Calculated properties

* Y₂Mn₃RuSi₄ (P4̄m2): DFT-r2SCAN density of states within about 0.2 eV of the Fermi level 0.490 states/eV per atom, spin polarisation near the Fermi level -17.54 %, shear modulus (Hill average) 85.11 GPa, Young's modulus (Hill average) 210.0 GPa, elastic constant C11 216.8 GPa, elastic constant C12 107.0 GPa
* FePtPdNi (Pmm2), -1.2% (100) biaxial strain: DFT-PBEsol volume 13 Å³/atom
* Sn5SSe3Te (I4mm), at 0.5 GPa: DFT-r2SCAN (remark: doubtful: the gap is so narrow that the bands may be crossed or inverted) theoretical smallest direct gap 0.199 eV
* Sc₃Ir₂Mg₃ (P6̄2m): DFT-HSE06 volume 20 Å³/atom
* NbS₂ (R3m): rev-vdW-DF2 energy of formation -1.2 eV/atom; vs measured: NbS2 (phase not stated): formation enthalpy = -356 kJ/mol (298.15 K)
* Ca4N2Se (Cmcm): DFT-PBEsol theoretical smallest direct gap 1.040 eV
* W₂Ru₇Pt (P3m1): SevenNet-0 (machine-learned potential) shear modulus (Hill average) 37.49 GPa, Young's modulus (Hill average) 107.8 GPa, elastic constant C11 358.7 GPa, elastic constant C12 293.1 GPa, elastic constant C13 241.1 GPa, elastic constant C33 365.4 GPa
* Zr₆FeMg₅ (Immm): PET-OMat-S (machine-learned potential) lowest optical phonon at the zone centre (negative if imaginary) 25.57 cm⁻¹